Calculated properties

Calculations on CuInSeS [Pmm2, #25] (periodic 1/1 multilayer) with HSE yield an E_form of -0.61 eV per atom. Calculations on Nb₂Fe [I4/mcm, #140] with GGA-PBEsol yield an E_form of -0.10 eV per atom. Calculations on MnRhCoGa [F-43m, #216] with HSE (remark: doubtful: it includes the strain energy of another functional's geometry) yield an E_form of -0.51 eV per atom. With r²SCAN, we obtain for MnRhZn2 [P4/mmm] an E_form of -0.36 eV per atom. Calculations on LaAsTe [Pnma, #62] with MS-PBEl yield an E_form of -1.33 eV per atom. Calculations on V₄MoWMnFe [Pm, #6] (periodic 2/2 multilayer) with SevenNet-0 (machine-learned potential) yield an E_form of -0.17 eV per atom. Calculations on Cr4AsP [P4/mmm] (1 + 1 superlattice) with PET-OMat-S (machine-learned potential) (remark: not the ground state) yield an E_form of 0.06 eV per atom. With r²SCAN, we obtain for Ba₂CPNBr₂ [Cm, #8] an E_form of -1.54 eV per atom. Calculations on CdHgC₂N₄ [P-3m1, #164] (periodic 3/3 multilayer) with PET-MAD-S 1.6 (machine-learned potential) yield an E_form of 0.17 eV per atom. With GGA-PBEsol, we obtain for VFe2Si [F-43m] (remark: doubtful) an E_form of -0.36 eV per atom. With PET-OMat-S (machine-learned potential), we obtain for Rh₂PtTi₄ [R-3m, #166] an E_form of -0.61 eV per atom. With GGA-PBEsol, we obtain for Zr8Rh2FeNi [P4212] (2 + 2 superlattice) an E_form of -0.41 eV per atom. Calculations on ordered AlSb₀.₅As₀.₅ [Cmmm, #65] (periodic 1/1 multilayer) with r²SCAN yield an E_form of -0.35 eV per atom. With PET-MAD-S 1.6 (machine-learned potential), we obtain for Pd4TeS [P-3m1] (2 + 2 superlattice) an E_form of -0.15 eV per atom. With OFR2, we obtain for TaNbGa [I4mm, #107] an E_form of -0.18 eV per atom. With r²SCAN, we obtain for InAl₂NAs₂ [P3m1, #156] an E_form of -0.47 eV per atom. Calculations on LiCuGeSe3 [P1] (1 + 1 superlattice) with GGA-PBEsol yield an E_form of -0.48 eV per atom. With HSE, we obtain for Sr₄CuAuBi₂ [P4/mmm, #123] (periodic 1/1 multilayer) an E_form of -0.74 eV per atom. With r²SCAN+rVV10, we obtain for Pt₂Cu₃Au₃ [P2/m, #10] (periodic 1/1 multilayer) (remark: doubtful: it includes the strain energy of another functional's geometry) an E_form of -0.09 eV per atom. Calculations on La₂FeRuGe₂ [P-4m2, #115] (periodic 1/1 multilayer) with r²SCAN yield an E_form of -0.53 eV per atom. Calculations on Rb2ZrI3Br3 [R-3m] (2 + 2 superlattice) with r²SCAN yield an E_form of -1.77 eV per atom. Calculations on Gd₂VAsO₈ [I-4m2, #119] (periodic 1/1 multilayer) with r²SCAN yield an E_form of -2.95 eV per atom. With LAK, we obtain for Ba6SnGeO2 [P4/mmm] (1 + 1 superlattice) (remark: doubtful: it includes the strain energy of another functional's geometry) an E_form of -1.48 eV per atom. Calculations on Sr₃Ca₃SeTeS₄ [P1, #1] (periodic 1/1 multilayer) with BLYP (remark: doubtful: it includes the strain energy of another functional's geometry) yield an E_form of -2.13 eV per atom.